Computed values

Crystal & Method & Remark & Result \\
\hline
gas-phase dissociative ionization e⁻ + Rh(OMe) → Rh⁺ + OCH3 + 2 e⁻ & PBE0-D3(BJ)//ωB97X-D3(BJ) & not checked against measurements; an atom's spin-orbit lowering may be too small & thermochemical threshold energy at 0 K 9.90 eV \\
the gas-phase dissociation MoOF3 → MoOF2 + F & ωB97M-V//ωB97X-D3(BJ) & not checked against measurements & bond dissociation energy at 0 K 4.61 eV \\